With HLE17, we obtain for the (010) surface of BaHOBr (Pnma) (10.8 Å thick layer) an ionisation energy of 7.1 eV.
Calculations on the (11-20) surface of cesium hexafluoroaurate (R-3) (8.0 Å thick layer) with HISS yield an ionisation energy of 11.4 eV.
With WC, we obtain for the (11-20) surface of LiBa2CuP2 (P-6m2) (10.7 Å film) an ionisation energy of 2.5 eV.
With MVS, we obtain for the (11-20) surface of La2PAs (R-3m) (4.3 Å thick layer) an ionisation energy of 3.8 eV.
Calculations on a 2D slab of HfSn4S9Se with r2SCAN yield an ionisation energy of 6.5 eV.
With r2SCAN+D3(BJ), we obtain for the (100) surface of CsNaPtAs2 (Cmcm) (13.6 Å thick layer) an ionisation energy of 2.8 eV.
With PBEsol, we obtain for the (010) surface of HNiOCl (R3m) (8.1 Å thick layer) an ionisation energy of 5.9 eV.
With PBEsol, we obtain for the (100) surface of PbHg4Se5 (Imm2) (8.8 Å thick layer) an ionisation energy of 5.2 eV.
Calculations on a sheet of WMoSe2Te2 (C2/m) (2 layers) with rev-vdW-DF2 yield an ionisation energy of 4.4 eV.
Calculations on the (11-20) surface of Mg2Cd3S5 (R-3m) (7.5 Å thick layer) with r2SCAN yield an ionisation energy of 5.4 eV.
Calculations on the (11-20) surface of In3GaP2Sb2 (R3m) (10.8 Å film) with r2SCAN yield an ionisation energy of 5.0 eV.
Calculations on the (010) surface of Be2CdSe3 (Fdd2) (5.8 Å thick layer) with PBEsol yield an ionisation energy of 5.7 eV.
Calculations on the (11-20) surface of FrLuSe2 (R-3m) (8.2 Å thick layer) with r2SCAN+rVV10 yield an ionisation energy of 4.4 eV.
Calculations on a 2D slab of WMoSSe3 (Pmc21) (2 monolayers) with r2SCAN+D3(BJ) (remark: doubtful) yield an ionisation energy of 5.6 eV.
Calculations on the (11-20) surface of CaMg5As4 (P-3m1) (8.6 Å film) with HISS yield an ionisation energy of 4.9 eV.
Calculations on the (010) surface of sodium peroxide (Immm) (14.5 Å thick layer) with HSE06 yield an ionisation energy of 4.7 eV.
With PBEsol, we obtain for the (010) surface of Cu2GeO3 (Cc) (15.9 Å thick layer) an ionisation energy of 5.8 eV.
Calculations on a sheet of Li2RuBr6 (P-31m) (2 layers) with HSE06+D3(BJ) yield an ionisation energy of 7.3 eV.
With PBEsol, we obtain for the (100) surface of K2Sn3Te5 (C2/m) (6.8 Å thick layer) an ionisation energy of 3.7 eV.
With r2SCAN+D3(BJ), we obtain for a sheet of HfSe3 (P21/m) (3 layers) an ionisation energy of 5.6 eV.
With LDA, we obtain for a sheet of W3MoS8 (Pm) (2 layers) (remark: doubtful) an ionisation energy of 5.5 eV.
Calculations on the (010) surface of ScAgF4 (P21/c) (7.8 Å thick layer) with HISS yield an ionisation energy of 8.4 eV.
With LDA, we obtain for the (11-20) surface of CdIn4As4Se (R3m) (6.5 Å thick layer) an ionisation energy of 5.2 eV.
Calculations on a 2D slab of Hf2S3Se with r2SCAN yield an ionisation energy of 6.4 eV.
With HSE06, we obtain for the (100) surface of Ga3N2P (Imm2) (5.1 Å film) an ionisation energy of 5.9 eV.
Calculations on a 2D slab of germanium diiodide (P63mc) (1 ML) with r2SCAN+rVV10 yield an ionisation energy of 6.0 eV.
Calculations on the (11-20) surface of BaSrPt (P3m1) (4.4 Å film) with rev-vdW-DF2 yield an ionisation energy of 2.5 eV.
With r2SCAN+D3(BJ)-ATM, we obtain for the (100) surface of Ga4Al2AsSb5 (C2) (19.2 Å thick layer) an ionisation energy of 4.9 eV.
With HSE06, we obtain for the (100) surface of HfZrSn2S8 (I-4m2) (12.5 Å film) an ionisation energy of 6.6 eV.
With HLE17, we obtain for the (100) surface of HgGeSe (Pmn21) (11.6 Å thick layer) an ionisation energy of 5.7 eV.
With HSE06, we obtain for the (010) surface of GaAl3P2Sb2 (Cm) (4.1 Å thick layer) an ionisation energy of 5.9 eV.
Calculations on the (100) surface of Sr2ScO3F (P4/nmm) (8.0 Å thick layer) with PBEsol yield an ionisation energy of 4.6 eV.